Within r2SCAN+SOC, a cadmium atom occupying a palladium lattice site (CdPd) in La4PdAg3 in #123 (site fraction 1/4) is found to have a D(E) averaged from about 0.4 eV below to about 0.4 eV above EF of 0.878 states/eV per atom.